Simulation summary

ωB97X-D3(BJ) run on abstraction RhH(PF₃)₄(g) + H(g) → Rh(PF₃)₄(g) + H₂(g) finished: Hirshfeld charge of Rh in the first product = -0.02 e, bond length d_H-H (new bond in product 2) = 0.76 Å, Mayer bond index for the second product's new H-H bond = 1.00
ωB97X-D3(BJ) run on gas-phase abstraction Rh(EtCp)(chd) + CH3 → Rh(cyclo[C(CH2CH2)CHCHCHCH])(chd) + CH4, chd: 1,3-cyclohexadiene finished: Hirshfeld charge of Rh in the first product = 0.33 e, length of the newly formed C–H bond in the second product = 1.10 Å, Mayer bond order of the second product's new carbon–hydrogen bond = 1.00, Hirshfeld charge at the C center of the second product = -0.17 e